crystal	case	functional	remark	trap energy E_T − E_V for the 0/-1 transition, with respect to the a-HfO2 valence band [eV]
V_O with added H near the a-HfO2/a-SiO2 interface (model 2)	0.3 Å into the a-HfO2 from interface 1	DFT (r2SCAN)	one site in one model; a metastable level in HSE06; the same calculation in HSE06 missed its lab check	3.15